{"formula": "Al3BP2As2", "sg": "Pmm2", "xc": "optB86b-vdW", "calculated widest DOS gap near the Fermi level E_F [eV]": 0.732, "calculated gap between the highest occupied and lowest unoccupied levels [eV]": 0.732}
{"formula": "NaAgTl2F6", "sg": "R3", "case": "O substituting for F (2-fold site), 1 in 18", "xc": "r2SCAN+D4", "remark": "doubtful", "calculated widest DOS gap near the Fermi level E_F [eV]": 1.265}
{"formula": "Mg4AlNbO8", "sg": "F-43m", "xc": "HSE06", "calculated widest DOS gap near the Fermi level E_F [eV]": 5.345, "calculated gap between the highest occupied and lowest unoccupied levels [eV]": 5.345}
{"formula": "SrPbSe2", "sg": "R-3m", "xc": "SCAN0", "calculated widest DOS gap near the Fermi level E_F [eV]": 2.974, "calculated gap between the highest occupied and lowest unoccupied levels [eV]": 2.974}
{"formula": "Mg2Cd4SeTe5", "sg": "Pmm2", "case": "neutral v_Te (site 2 of 5), 24-atom cell", "xc": "PBEsol", "calculated widest DOS gap near the Fermi level E_F [eV]": 1.024, "calculated gap between the highest occupied and lowest unoccupied levels [eV]": 1.024}
{"formula": "Cs2Ag2ZrS3Se", "sg": "P1", "case": "Bi_S (site 1 of 3), 1 in 12", "xc": "B1WC", "calculated widest DOS gap near the Fermi level E_F [eV]": 1.398, "calculated gap between the highest occupied and lowest unoccupied levels [eV]": 1.398, "total magnetic moment per cell [Bohr magnetons]": 1, "max. atomic spin moment m_s [Bohr magnetons]": 0.326}
{"formula": "La2PbSnO6", "sg": "R3", "case": "neutral v_Pb, 40-atom cell", "xc": "PBEsol", "calculated widest DOS gap near the Fermi level E_F [eV]": 1.496, "calculated gap between the highest occupied and lowest unoccupied levels [eV]": 0.899}
{"formula": "Cd4HgZnTe6", "sg": "R3", "case": "neutral Te_Cd (site 1 of 2), 24-atom cell", "xc": "r2SCAN", "calculated widest DOS gap near the Fermi level E_F [eV]": 0.559, "calculated gap between the highest occupied and lowest unoccupied levels [eV]": 0.559}